Computed values

- InGa₃O₆ (Cm, #8), neutral O-site vacancy (VO) (site 4 of 6), supercell of 30 atoms: HSE06@PBE calculated widest gap near the Fermi level 2.640 eV, calculated gap between filled and empty levels 2.640 eV [lab value: (In0.25Ga0.75)2O3 (alloy): band gap = 4.55 eV (film)]
- Al₂PSb (P4̄m2, #115), neutral Al on the Sb site (AlSb), 32-atom supercell, elemental reference states: DFT (LDA) (remark: doubtful: it includes the strain energy of another functional's geometry) formation energy 2.57 eV